Simulation summary

Task: estimate the r2SCAN meta-GGA result for a neutral missing nickel atom (site 1 of 2) in hexagonal HfTaNi6 intermetallic (space group P-6m2, hexagonal) (24 atoms per supercell).
Answer: electronic density of states near the Fermi level (within about 0.4 eV) 0.447 states/eV per atom

Task: estimate the DFT (PBEsol) result for L21 DyAg2In.
Answer: largest local magnetic moment (spin contribution) 4.703 Bohr magnetons

Task: estimate the HSE06 hybrid DFT result for a rhombohedral HgInPSe(11-20) slab (space group R3m, rhombohedral) (film thickness 6.3 Å).
Answer: surface formation energy 0.43 J/m2

Q: What does r2SCAN+rVV10 give for cubic TiVFeCo intermetallic (space group F-43m, cubic)?
A: The electronic density of states near the Fermi level (within about 0.4 eV) is 0.773 states/eV per atom, the spin polarisation in the vicinity of the Fermi level is 55.53 % and the largest local magnetic moment (spin contribution) is 1.546 Bohr magnetons.

Q: What does r2SCAN0 give for orthorhombic barium strontium gallium oxide (BaSrGa4O8) (space group Imm2, orthorhombic)?
A: The calculated largest gap near E_F is 6.154 eV and the calculated electronic gap between occupied and empty levels is 6.154 eV.

Task: estimate the r2SCAN+SOC result for Ga substituting for Sn in Nb6FeSn2 (space group P31m) (1 in 6).
Answer: electronic density of states near the Fermi level (within about 0.4 eV) 0.693 states/eV per atom

Task: estimate the DFT-LDA result for a (0001)-oriented film of MgGa2 intermetallic (thickness: approx. 10 Å) (remark: doubtful).
Answer: electronic density of states near the Fermi level (within about 0.2 eV) 0.422 states/eV per atom

Q: What does HSE06 hybrid DFT give for a (001)-oriented surface of monoclinic zirconium niobium nickel silicide (ZrNbNiSi2) (space group C2/m, monoclinic) (film thickness 8.2 Å)?
A: The calculated band gap E_g is 0.00 eV.